Calculated properties

Task: estimate the PBEsol ΔSCF on r²SCAN+rVV10 geometries result for an F atom (bonded to C; one of 6 alike) of intact adsorbed hexafluoroacetylacetone (enol) on bare NiAl(110) (coverage 1.08 per nm²) (remark: its lab check passed, but had no case like this).
Answer: F 1s core-level binding energy relative to E_F (calibrated against one experimental peak) 687.50 eV

Q: What does PBEsol ΔSCF on r²SCAN+rVV10 geometries give for a surface F atom (bonded to 2 Hf, and to Hf of the adsorbate; 0.1 Å above the adsorbate-free surface's top heavy atom) beside intact adsorbed HfCl4 on fluorine-terminated m-HfO2(001) with a bridging F density of 7.6 nm⁻² (at a coverage of 0.95/nm²) (remark: its lab check passed, but had no case like this; one of several forms of this termination; the surface is metastable, as it has a lower form)?
A: The E_B(F 1s) (adsorbate-free surface E_vac = 0, calibrated to one experimental line) is 691.12 eV.

Q: What does RPBE ΔSCF on r²SCAN+rVV10 geometries give for an F atom (bonded to C; one of 6 alike) of intact adsorbed hexafluorobutadiene on clean Co(0001) surface (at a coverage of 1.19/nm²) (remark: its lab check passed, but had no case like this)?
A: The F 1s core-level binding energy relative to E_F (calibrated against one experimental peak) is 686.04 eV.

Task: estimate the RPBE ΔSCF on r²SCAN+rVV10 geometries result for an F atom (bonded to Mo; 2.7 Å above the adsorbate-free surface's top heavy atom) of intact adsorbed MoF6 on clean (100)-oriented TiN surface (at a coverage of 0.86/nm²) (remark: its lab check passed, but had no case like this).
Answer: F 1s core-level binding energy relative to E_F (calibrated against one experimental peak) 683.35 eV

Q: What does RPBE ΔSCF on r²SCAN+rVV10 geometries give for an F atom (bonded to Ta; F-Ta 1.87 Å) of intact adsorbed TaF5 on clean (110)-oriented RuAl surface (at a coverage of 1.00/nm²) (remark: its lab check passed, but had no case like this)?
A: The F 1s core-level binding energy relative to E_F (calibrated against one experimental peak) is 684.73 eV.

Q: What does HSE06 ΔSCF on r²SCAN+rVV10 geometries give for an F atom (bonded to Mo; F-Mo 1.85 Å) of intact adsorbed MoF6 on clean α-Al2O3(0001) surface (at a coverage of 0.73/nm²) (remark: its lab check passed, but had no case like this; partly dissociated, with a bond stretched by over 18%; at best metastable, as a reacted form is lower; a bond of the surface opens; less sure, as electrons probably drifted into a level that the hole pulls down; a charge-transfer final state, so the main line may lie higher)?
A: The E_B(F 1s) (adsorbate-free surface E_vac = 0, calibrated to one experimental line) is 690.00 eV.

Task: estimate the r²SCAN ΔSCF on r²SCAN+rVV10 geometries result for an F atom (bonded to Mo, and to Ru of the surface; one of 3 alike) of intact adsorbed MoF6 on Ru(0001), with a quarter layer of O in hcp hollows (2×2) (coverage 0.99 per nm²) (remark: its lab check passed, but had no case like this; partly dissociated, with a bond stretched by over 18%).
Answer: F 1s core-level binding energy relative to E_F (calibrated against one experimental peak) 683.42 eV

Task: estimate the RPBE ΔSCF on r²SCAN+rVV10 geometries result for an F atom (bonded to Ga; one of 3 alike) of gaseous gallium trifluoride (GaF3) (one molecule in free space) (remark: its lab check passed, but lacked some of these elements).
Answer: F 1s core ionization energy (vacuum-level reference, calibrated using one measured peak) 692.63 eV and F 1s binding energy shift relative to F bonded to H in gas-phase HF -1.68 eV

Task: estimate the HSE06 ΔSCF on r²SCAN+rVV10 geometries result for an F atom (bonded to B, and to Ga of the surface) of intact adsorbed BF3 on amorphous InGaZnO4 with 6.9 OH groups/nm² (at a coverage of 0.86/nm²) (remark: its lab check passed, but had no case like this; one small patch, and a learned potential made the glass; the surface is metastable, as it has a lower form; partly dissociated, with a bond stretched by over 18%; a bond of the surface opens).
Answer: E_B(F 1s) (adsorbate-free surface E_vac = 0, calibrated to one experimental line) 690.97 eV

Task: estimate the PBEsol ΔSCF on r²SCAN+rVV10 geometries result for an F atom (in C4F6; bonded to C; F-C 1.34 Å; one of 3 alike) of reacted hexafluorobutadiene (inserted into a surface Ge-Si bond) on H-terminated Si0.5Ge0.5(100)-(2×1) (one H per dimer atom) (at a coverage of 0.82/nm²) (remark: its lab check passed, but had no case like this; one random arrangement of the alloy; other products may be lower).
Answer: E_B(F 1s) (adsorbate-free surface E_vac = 0, calibrated to one experimental line) 692.00 eV

Task: estimate the r²SCAN ΔSCF on r²SCAN+rVV10 geometries result for an F atom (in F3Ge; bonded to Ge; one of 3 alike) of reacted GeF4 (split into F3GeHO (with OH from the slab, with no bond to the surface) and F (on Si)) on α-cristobalite SiO2(101) surface with 4.9 single silanol groups per nm² (at a coverage of 0.61/nm²) (remark: its lab check passed, but had no case like this; other products may be lower).
Answer: E_B(F 1s) (adsorbate-free surface E_vac = 0, calibrated to one experimental line) 692.23 eV

Task: estimate the r²SCAN ΔSCF on r²SCAN+rVV10 geometries result for a surface F atom (bonded to Al of the adsorbate; 0.7 Å below the adsorbate-free surface's top heavy atom) beside reacted AlCl3 (split into AlCl2F (with F from the slab, on F) and Cl (on Si)) on F/Si(100)-(2×1) (1 ML, one F per dimer atom) (at a coverage of 0.85/nm²) (remark: its lab check passed, but had no case like this; other products may be lower).
Answer: E_B(F 1s) (adsorbate-free surface E_vac = 0, calibrated to one experimental line) 691.11 eV

Q: What does HSE06 ΔSCF on r²SCAN+rVV10 geometries give for an F atom (in F5H5HfN3W; bonded to W) of the adsorbed product of the step Hf-N-H* + WF6 → Hf-N-WF5* + HF (earlier: HfCl4 binds at N-H and loses Cl as HCl, then NH3 replaces the grafted group's Cl with NH2, releasing HCl (three times)) on (0001)-oriented β-Si3N4 with surface concentrations of 6.0 × 10¹⁴ NH2/cm² and 6.0 × 10¹⁴ NH/cm² (at a coverage of 0.67/nm²) (remark: its lab check passed, but had no case like this; the product may have lower forms)?
A: The E_B(F 1s) (adsorbate-free surface E_vac = 0, calibrated to one experimental line) is 687.55 eV.

Q: What does PBEsol ΔSCF on r²SCAN+rVV10 geometries give for an F atom (bonded to 2 Mo of the surface; F-surface Mo 2.09 to 2.12 Å; one of 2 alike) of reacted NF3 (split into N (on Mo) and 3 × F (on Mo)) on O(2×1)/Mo(110) with threefold-hollow adsorption at θ_O = 0.5 (at a coverage of 0.89/nm²) (remark: its lab check passed, but had no case like this; other products may be lower)?
A: The F 1s core-level binding energy relative to E_F (calibrated against one experimental peak) is 683.93 eV.

Task: estimate the RPBE ΔSCF on r²SCAN+rVV10 geometries result for an F atom (bonded to Ta of the surface; one of 3 alike) of reacted ClF3 (split into Cl (on Ta) and 3 × F (on Ta)) on clean (100) facet of the cubic polymorph of TaN (distorted structure) (at a coverage of 0.65/nm²) (remark: its lab check passed, but had no case like this; the thin slab distorts; the surface is metastable, as it has a lower form; the slab is probably too thin, so it may be 0.4 eV off; other products may be lower).
Answer: F 1s core-level binding energy relative to E_F (calibrated against one experimental peak) 684.23 eV

Q: What does PBEsol ΔSCF on r²SCAN+rVV10 geometries give for an F atom (bonded to N; one of 2 alike) of intact adsorbed NF2 on clean Cu(111) surface (at a coverage of 1.14/nm²) (remark: its lab check passed, but had no case like this)?
A: The F 1s core-level binding energy relative to E_F (calibrated against one experimental peak) is 684.48 eV.